Simulation summary

intermetallic CaCuIn2 (#63) by r2SCAN meta-GGA → formation energy from the elements -0.4 eV/atom